DFT results

r2SCAN+rVV10 shifted to the HSE06 gap run on C15H16ClN3O4 [P-1] finished: refractive index (589 nm, 51° from c) = 1.68, real part of the refractive index at 589 nm with the electric field 11° off the b axis = 1.75, principal refractive index at 589 nm (37° from a) = 1.97
DFT-r2SCAN run on AlPdMg2 [P6_3/mmc] finished: C11 = 157 GPa, C12 = 73.8 GPa, C13 = 43.3 GPa, C33 = 112 GPa, C44 = 50.3 GPa
r2SCAN+rVV10 run on VP5O15 [P2_1/m] finished: theoretical electronic band gap = 0.00 eV
DFT-r2SCAN run on LaNiCuSn2 [P4/nmm] finished: wavelength of the reflectance dip = 460 nm, R_min at the reflectivity dip = 41 %